DFT results

According to transition-state theory on rev-vdW-DF2//r2SCAN+rVV10, the etch step (*Si)2(*SiH)SiF + HF(g) + H2O(g) → (*Si)2SiF2 + *SiH2 + H2O(g) (HF breaking the Si-Si dimer bond, with H2O as the proton's relay) on Si(100)-(2×1) slab fully H-capped at the dimers, one H per dimer atom (1.18 nm² slab cell) (remark: r2SCAN+rVV10 missed its lab check on barriers) has a log10 of the rate constant (s⁻¹) from the adsorbed state at 25 °C of -6.4 and a log10 of the rate constant (s⁻¹) from the adsorbed state at 250 °C of 1.2.
According to transition-state theory on r2SCAN+rVV10, the reaction O-Cu(acac)* + HCOOH → O-Cu(O2CH)* + Hacac (co-reactant's ligand exchange; following O-H* + Cu(acac)2 → O-Cu(acac)* + Hacac; the grafted Cu is bonded to one O of the surface) on α-cristobalite SiO2(101) with 4.9 single silanols per nm² (1.63 nm² cell) (remark: this method missed its lab check on barriers; a higher saddle may lie on the way; the products lie above the transition state) has a log10 of the rate constant in s⁻¹ from the adsorbed state at 100 °C of -1.0, a log10 of the rate constant in s⁻¹ from the adsorbed state at 200 °C of 2.0, a log10 of the rate constant in s⁻¹ from the adsorbed state at 300 °C of 4.0 and a log10 of the rate constant in s⁻¹ from the adsorbed state at 400 °C of 5.4.
At the transition-state theory on rev-vdW-DF2//r2SCAN+rVV10 level, the reaction Ga(CH3)3(g) + H* → Ga(CH3)2* + CH4(g) (exchange with a surface group; the two bonds swap partners) at a surface Ge atom next to Ge on hydrogen-terminated Si(001)-2×1 surface (A_cell = 2.36 nm²) (remark: not checked against measurements) shows a log10 of the rate constant (s⁻¹) for reaction from the adsorbed state at 800 °C of 8.1 and a log10 of the rate constant (s⁻¹) for reaction from the adsorbed state at 1000 °C of 8.7.
At the transition-state theory on r2SCAN+rVV10 level, the etch step (*N)3SiF + HF(g) + HF(g) → (*N)2SiF2 + *NH + HF(g) (HF breaking the Si-N back bond, with a second HF as the proton's relay) on Si3N4 (amorphous, surface F: 4.3 nm⁻², surface NH: 4.3 nm⁻²) (reacting Si: initial d(Si-F) = 1.58 Å, d(Si-N) = 1.73, 1.77, 1.80 Å, 1.80 Å bond broken, 1.16 nm² supercell) (remark: this method missed its lab check on barriers; a lower path may exist; its edge-sharing tetrahedra may be unusually reactive; one patch of a glass that a learned potential made; one site of one small amorphous model; the surface is metastable, as it has a lower form) shows a log10 of the rate constant in s⁻¹ for reaction from the adsorbed state at 25 °C of -11.0, a log10 of the rate constant in s⁻¹ for reaction from the adsorbed state at 250 °C of -1.5 and a log10 of the rate constant in s⁻¹ for reaction from the adsorbed state at 600 °C of 3.6.
According to transition-state theory on r2SCAN+rVV10, the etch step *OH + *OH → *O + H2O(g) (H2O forming from OH and a neighbouring OH; once the site has reacted with 2 HCl) on bare TiO2-terminated tetragonal SrTiO3(001) (1.21 nm² slab cell) (remark: not checked against measurements; the initial surface may have a lower form; the products lie above the transition state) has a log10(k/s⁻¹) for barrier crossing at 25 °C of -0.7, a log10(k/s⁻¹) for barrier crossing at 250 °C of 5.1 and a log10(k/s⁻¹) for barrier crossing at 600 °C of 8.2.
According to transition-state theory on rev-vdW-DF2//r2SCAN+rVV10, the etch step (*Ge)2(*GeH)GeH + HF(g) + H2O(g) → (*Ge)2GeHF + *GeH2 + H2O(g) (HF breaking the Ge-Ge dimer bond, with H2O as the proton's relay) on H-Ge(100) surface (2×1, 1 H on each dimer atom) (A_cell = 1.28 nm²) (remark: r2SCAN+rVV10 missed its lab check on barriers) has a log10 of the rate constant in s⁻¹ for reaction from the adsorbed state at 250 °C of 0.1 and a log10 of the rate constant in s⁻¹ for reaction from the adsorbed state at 600 °C of 5.1.
According to transition-state theory on r2SCAN+rVV10, the reaction Ga(C2H5)3(g) → Ga(C2H5)2* + C2H5* (dissociative adsorption; Ga(C2H5)2 goes to the N atom and C2H5 to the Al atom) at two top atoms that face each other across a trough (bare Al and bare N) on adsorbate-free AlN(10-10) (in-plane supercell area 1.23 nm²) (remark: this method missed its lab check on barriers; a higher saddle may lie on the way) has a log10 of the rate constant in s⁻¹ from the adsorbed state at 1100 °C of 11.2, a log10 of the rate constant in s⁻¹ from the adsorbed state at 1350 °C of 11.5 and a log10 of the rate constant in s⁻¹ from the adsorbed state at 1600 °C of 11.7.
According to transition-state theory on RPBE//r2SCAN+rVV10, the reaction O-Si(SiCl3)Cl2* + H2O → O-Si(SiCl3)Cl(OH)* + HCl (co-reactant's ligand exchange; following O-H* + Si2Cl6 → O-Si(SiCl3)Cl2* + HCl; the grafted Si is bonded to one O and two OH of the surface; SiCl3 = trichlorosilyl) on hydroxylated α-Al2O3(0001) surface bearing 15.3 bridging OH per nm² (A_cell = 1.37 nm²) (remark: r2SCAN+rVV10 missed its lab check on barriers; the saddle may be that of another motion) has a log10 of the rate constant (s⁻¹) for reaction from the adsorbed state at 300 °C of 9.0 and a log10 of the rate constant (s⁻¹) for reaction from the adsorbed state at 400 °C of 9.5.
At the transition-state theory on r2SCAN+rVV10 level, the etch step Cl2(g) → Cl (on 1 O and 1 Zn) + Cl (on 2 Zn), with the surface's Zn-O formed, and Zn-O parted (Cl2 breaking its Cl-Cl bond) on clean wurtzite ZnO(10-10) surface (A_cell = 1.34 nm²) (remark: not checked against measurements; a lower path may exist) shows a log10 of the rate constant in s⁻¹ for reaction from the adsorbed state at 25 °C of 11.3 and a log10 of the rate constant in s⁻¹ for reaction from the adsorbed state at 250 °C of 12.0.
At the transition-state theory on HSE06-D3(BJ)//r2SCAN+rVV10 level, the reaction C2H5* + H* → C2H6(g) (recombinative desorption) at two bonded surface atoms (Al-C2H5 and As-H) on AlAs (110) surface, otherwise clean (in-plane supercell area 1.36 nm²) (remark: r2SCAN+rVV10 missed its lab check on barriers; a higher saddle may lie on the way) shows a log10(k/s⁻¹) at 400 °C of 3.2, a log10(k/s⁻¹) at 550 °C of 4.9 and a log10(k/s⁻¹) at 700 °C of 6.2.
At the transition-state theory on rev-vdW-DF2//r2SCAN+rVV10 level, the reaction O-H* + TaCl5 → O-TaCl4* + HCl (first ligand exchange) on hydroxylated monoclinic-phase ZrO2(001) at 7.5 bridging OH per nm² (A_cell = 1.07 nm²) (remark: r2SCAN+rVV10 missed its lab check on barriers; a higher saddle may lie on the way; a lower path may exist; the products lie above the transition state; the saddle may be that of another motion) shows a base-10 logarithm of the rate constant (in s⁻¹) for surmounting the barrier from an intermediate at 100 °C of -3.1, a base-10 logarithm of the rate constant (in s⁻¹) for surmounting the barrier from an intermediate at 200 °C of 0.5, a base-10 logarithm of the rate constant (in s⁻¹) for surmounting the barrier from an intermediate at 300 °C of 2.9 and a base-10 logarithm of the rate constant (in s⁻¹) for surmounting the barrier from an intermediate at 400 °C of 4.5.
At the transition-state theory on HSE06-D3(BJ)//r2SCAN+rVV10 level, the reaction Bi (second layer) + Si (top layer) → Bi (top layer) + Si (second layer) (direct exchange between the top two layers; the two bonded atoms swap places directly, with no adatom or vacancy to help) on bare Si(001)-2×1 surface (in-plane supercell area 2.36 nm²) (remark: not checked against measurements; its electronic state is in doubt) shows a common logarithm of the rate constant in s⁻¹ for going from an intermediate over the barrier at 400 °C of 7.0, a common logarithm of the rate constant in s⁻¹ for going from an intermediate over the barrier at 600 °C of 8.5, a common logarithm of the rate constant in s⁻¹ for going from an intermediate over the barrier at 800 °C of 9.4 and a common logarithm of the rate constant in s⁻¹ for going from an intermediate over the barrier at 1000 °C of 10.0.